Simulation summary

formula; symmetry; case; theory; remark; formation energy [eV]
Rb2Mn3Se4; Ibam, orthorhombic; Rb_i× defect, pure-element reservoirs, 36-atom supercell; MACE-MPA-0 (machine-learned potential); not the ground state; 0.5
MgV4AlC2; P-6m2, hexagonal; Va_C× defect, pure-element reservoirs, 32-atom supercell; HSE06; doubtful: it includes the strain energy of another functional's geometry; 3.1
BaCaCu2Si2; P-3m1, trigonal; Vac_Ca× defect, pure-element reservoirs, 24-atom supercell; LDA; doubtful: it includes the strain energy of another functional's geometry; 4.5
In6GaAs7; I-4m2; neutral Li interstitial, 28-atom cell, from the pure elements; r²SCAN+D3(BJ); -; 0.0
In5AlAs6; P-1; neutral In vacancy (site 1 of 3), 36-atom cell, from the pure elements; GGA-PBEsol; -; 0.9
AgBiOSe; P4/nmm; neutral Bi vacancy, 32-atom cell, from the pure elements; r²SCAN; -; 3.0
BeCdSe2; I-42d, tetragonal; Li_i× defect, pure-element reservoirs, 32-atom supercell; HSE06; doubtful: it includes the strain energy of another functional's geometry; 1.1
Sr2CaI6; -; Vac_Sr× defect in a sheet, pure-element reservoirs, 45-atom supercell; GGA-PBEsol; -; 7.2
VW2MoSi8; P4/mmm, tetragonal; W_V× defect, pure-element reservoirs, 48-atom supercell; HSE06; doubtful: it includes the strain energy of another functional's geometry; 0.2
Sc2IrPt; Cmmm; neutral Pt vacancy, 32-atom cell, from the pure elements; r²SCAN; -; 1.9
SrCa3Zn8; Cm; neutral N interstitial, 36-atom cell, from the pure elements; GGA-PBEsol; -; -0.2
LiBa3Nb2O9; P-3m1; neutral O vacancy (next to 2 Nb), 45-atom cell, from the pure elements; r²SCAN; -; -0.4
Zr4Mo4CN7; Pm, monoclinic; Vac_Mo× defect (site 1 of 4), pure-element reservoirs, 32-atom supercell; HSE06; doubtful: it includes the strain energy of another functional's geometry; 0.1
VNi7; Fm-3m; neutral Ni vacancy (next to 12 Ni), 32-atom cell, Ni-rich; r²SCAN; doubtful; 1.3
Sr3Ga2As4; C2/c, monoclinic; Ga_i× defect, pure-element reservoirs, 36-atom supercell; r²SCAN+D3(BJ); doubtful: it includes the strain energy of another functional's geometry; 2.0
PrNi4Cd; F-43m, cubic; Pr_Cd× defect, pure-element reservoirs, 24-atom supercell; PET-OMat-S (machine-learned potential); -; -0.2
InGa3Al2As6; P1, triclinic; Vac_Al× defect, pure-element reservoirs, 36-atom supercell; r²SCAN; -; 4.4
SrHOI; C2/m, monoclinic; Vac_H× defect, pure-element reservoirs, 32-atom supercell; N12; doubtful: it includes the strain energy of another functional's geometry; 2.8
Ba8IrO2; P-1, triclinic; Vac_Ba× defect (11-fold site), pure-element reservoirs, 33-atom supercell; GGA-PBEsol; -; 1.6
V10Ge7; P-31m; neutral Ge interstitial, 34-atom cell, V-rich; LDA; doubtful: it includes the strain energy of another functional's geometry; 1.0
NbWCrN3; Cm, monoclinic; Vac_Cr× defect, pure-element reservoirs, 24-atom supercell; MACE-MPA-0 (machine-learned potential); -; 0.6
Ge4Se3Te; Pm, monoclinic; Se_Te× defect, pure-element reservoirs, 32-atom supercell; GAM; doubtful: it includes the strain energy of another functional's geometry; -0.7
Ni3Sn4; R-3m, rhombohedral; Ni_Sn× defect (6-fold site), Sn-rich limit, 28-atom supercell; r²SCAN+SOC; doubtful: it includes the strain energy of another functional's geometry; 2.6
TiMo2Se2Te4; P3m1, trigonal; Vac_Mo× defect (site 2 of 2), pure-element reservoirs, 36-atom supercell; rVV10; -; 2.6